Simulation summary

Q: What does r2SCAN+rVV10 give for a 2-atom Ni cluster on θ-TaN(0001) terminated by one monolayer of NH in the next N positions (unreacted with the surface) (remark: this method missed its lab check; rests on an intact structure that is metastable against reacting with the surface; the slab's magnetism may be an artefact; an idealized termination)?
A: The energy of the heaped or upright form less the flat-lying form is -0.01 eV.

Task: estimate the GGA-PBEsol result for a 6-atom W cluster on the bare GaN(10-10) surface (unreacted with the surface) (remark: the same calculation in r2SCAN+rVV10 missed its lab check; a larger cell may hold a lower, longer shape; the flat form isn't level).
Answer: energy of the heaped or upright form less the flat-lying form -0.09 eV

Task: estimate the GGA-PBEsol result for 2-atom copper cluster on the (110) surface of silicon, each top Si atom capped by one H (unreacted with the surface) (remark: the same calculation in r2SCAN+rVV10 missed its lab check; rests on an intact structure that is metastable against reacting with the surface).
Answer: energy of the heaped or upright form less the flat-lying form 0.46 eV

Task: estimate the rev-vdW-DF2 result for Rh_5 adsorbed on a 2D h-BN monolayer (unreacted with the surface) (remark: the same calculation in r2SCAN+rVV10 missed its lab check).
Answer: energy of the heaped or upright form less the flat-lying form -2.19 eV

Task: estimate the r2SCAN+rVV10 result for a 5-atom molybdenum nucleus on the clean monoclinic HfO2(-111) surface (unreacted with the surface) (remark: this method missed its lab check).
Answer: energy of the heaped or upright form less the flat-lying form -0.80 eV

Q: What does rev-vdW-DF2 give for a cluster of 4 Sn atoms on α-cristobalite SiO2(101) with 4.9 surface F per nm² (unreacted with the surface) (remark: the same calculation in r2SCAN+rVV10 missed its lab check; the flat form isn't level)?
A: The energy of the heaped or upright form less the flat-lying form is 0.00 eV.

Task: estimate the GGA-PBEsol result for a 2-atom Co cluster on graphene (unreacted with the surface) (remark: the same calculation in r2SCAN+rVV10 missed its lab check).
Answer: energy of the heaped or upright form less the flat-lying form -0.57 eV

Q: What does r2SCAN+rVV10 give for an adsorbed nickel cluster of 2 atoms on single-layer MoS2 (unreacted with the surface) (remark: this method missed its lab check)?
A: The energy of the heaped or upright form less the flat-lying form is 1.69 eV.

Task: estimate the rev-vdW-DF2 result for a 3-atom Bi cluster on monolayer WSe2 (unreacted with the surface) (remark: the same calculation in r2SCAN+rVV10 missed its lab check).
Answer: energy of the heaped or upright form less the flat-lying form 0.26 eV

Task: estimate the r2SCAN+rVV10 result for 3-atom Ru cluster on the TiN(111) surface terminated with a monolayer of NH substituting for the next N layer (unreacted with the surface) (remark: this method missed its lab check; rests on an intact structure that is metastable against reacting with the surface; its magnetic state differs between methods; an idealized termination; the flat form isn't level).
Answer: energy of the heaped or upright form less the flat-lying form -0.89 eV

Task: estimate the GGA-PBEsol result for Cu_6 cluster on the clean W-terminated WC(0001) surface (unreacted with the surface) (remark: the same calculation in r2SCAN+rVV10 missed its lab check; a larger cell may hold a lower, longer shape).
Answer: energy of the heaped or upright form less the flat-lying form 0.83 eV

Q: What does GGA-PBEsol give for Ag_5 cluster adsorbed on Ru(0001) (unreacted with the surface) (remark: the same calculation in r2SCAN+rVV10 missed its lab check)?
A: The energy of the heaped or upright form less the flat-lying form is 0.70 eV.

Q: What does GGA-PBEsol give for a 6-atom Ag cluster on bare ZrN(100) (unreacted with the surface) (remark: the same calculation in r2SCAN+rVV10 missed its lab check; a larger cell may hold a lower, longer shape)?
A: The energy of the heaped or upright form less the flat-lying form is 0.29 eV.

Q: What does rev-vdW-DF2 give for Mo4 cluster adsorbed on clean alpha-MoO3(010) (unreacted with the surface) (remark: the same calculation in r2SCAN+rVV10 missed its lab check; an atom lies within the surface; a larger cell may hold a lower, longer shape; the flat form isn't level)?
A: The energy of the heaped or upright form less the flat-lying form is -0.92 eV.

Q: What does RPBE give for Cu3/Cu(111) (unreacted with the surface) (remark: the same calculation in r2SCAN+rVV10 missed its lab check)?
A: The energy of the heaped or upright form less the flat-lying form is 0.71 eV.

Q: What does r2SCAN+rVV10 give for a 6-atom Rh cluster on β-Si3N4(10-10) with 4.5 NH2 and 4.5 NH per nm² (unreacted with the surface) (remark: this method missed its lab check; an atom lies within the surface; a lower flat form between the capping groups may have been missed)?
A: The energy of the heaped or upright form less the flat-lying form is -2.06 eV.